DFT results

We ran EAM (force field) on Mo1 W1 in Cmmm (biaxial ε∥ = -3.6%, (001) plane) and found that its volume is 15.2 Å³/atom.

We ran SevenNet-l3i5 (machine-learned potential) on WNi in R-3m (remark: without LO-TO splitting) and found that its top optical phonon is 252 cm-1.

When Br1 Sb1 W1 in P-6m2 is calculated with rev-vdW-DF2, the energy of formation is 0.28 eV/atom.

When Y2Ga2AlInN6 in P1 (+1.6% biaxial strain in the (001) plane) is calculated with PBE, the lattice constant a is 6.146 Å, the lattice constant b is 8.179 Å, the lattice constant c is 7.990 Å, the density is 5.248 g/cm³, the mean distance to the nearest neighbour is 2.023 Å and the shortest distance from Ga to its first shell of neighbours is 1.939 Å.

When Ca2 O6 Sn1 Ti1 in I4/m is calculated with PBEsol, the calculated smallest direct gap is 3.205 eV.

When MoSTe in R3m is calculated with r2SCAN+D3(BJ), the density is 6.658 g/cm³, the mean distance to the nearest neighbour is 2.519 Å, the lattice constant a is 3.351 Å, the lattice constant c is 19.66 Å and the mean distance from the Mo site to its 3 nearest neighbours is 2.425 Å.

We ran PBEsol on Ge5 Si11 in Pm (biaxial ε∥ = -0.5%, (001) plane) and found that its hole mass (harmonic mean over directions) is 0.169 m_e, its energy relative to the unstrained cell is 0.659 meV/atom and its mean in-plane stress, positive in tension is -1.008 GPa.

We ran PBEsol on Cd1 Y1 in Pm-3m (lattice parameters set to YZn values) and found that its mean distance to the nearest neighbour is 3.048 Å and its mean distance from the Cd site to its 8 nearest neighbours is 3.048 Å.

We ran HSE06@PBE on GeSi5N8 in Pm (+3% uniaxial strain along [010]) and found that its calculated smallest direct gap is 5.292 eV.

When Au1 Cu1 Sn2 in R-3 is calculated with PET-MAD-S 1.6 (machine-learned potential), the elastic constant C44 is 28.42 GPa.

We ran HSE06@PBE on Ag1 Cs1 F2 in R-3m and found that its calculated band gap is 3.87 eV.

We ran r2SCAN on Fe2 Ga1 N3 in Imm2 (biaxial ε∥ = +2.4%, (100) plane) and found that its density of states within about 0.2 eV of the Fermi level is 0.536 states/eV per atom.